{"compound": "slab model of the tetragonal ZrO2 (001) surface (P42/nmc, free-standing, 6 cation layers)", "system": "indices for (a, b, c) = (3.6, 3.6, 5.2) Å, substitutional NH on O sites, 1 per 26 Å² on each side", "method": "PBEsol on r2SCAN+rVV10 geometries", "remark": "not checked against measurements", "surface energy (mean of both faces, relative to the crystal and free NH3 and H2O at 0 K) [J/m2]": 2.0, "excess energy over the bulk monoclinic (P21/c) polymorph and free NH3 and H2O molecules at 0 K [meV per cation]": 614.4, "total energy of the corresponding bulk phase relative to the bulk m-phase (P21/c) [meV per cation]": 78.7, "surface functionalization energy per O replaced by NH (from the bare film, reactant NH3, byproduct H2O, negative if downhill) [eV]": 1.031}
{"compound": "a free-standing (001) film of 6 cation layers cut from tetragonal (P42/nmc) Hf0.5Zr0.5O2", "system": "indexed on a 3.6 × 3.6 × 5.2 Å cell, Hf and Zr in alternate planes, with 2 H2O taken up on each face per 26 Å² cell", "method": "one-shot HSE06 on r2SCAN+rVV10 orbitals and geometries", "remark": "the same calculation in r2SCAN+rVV10 missed its lab check; it may have no barrier to the lower form; only metastable", "surface energy (mean of both faces, relative to the crystal and free H2O at 0 K) [J/m2]": -0.1, "integral adsorption energy per H2O, starting from the uncovered film (negative for exothermic uptake) [eV]": -1.088}